DFT results

formula & symmetry & system & method & nearest-neighbour distance d$_{NN}$ of W (neighbour: Te), charge 0 [angstrom] & off-centre displacement of the W atom at charge 0 [angstrom] \\
\hline
BiSbTe3 & P2/m & W on Bi's site, an ordered alloy & DD-RSH-CAM & 2.80 & 0.27 \\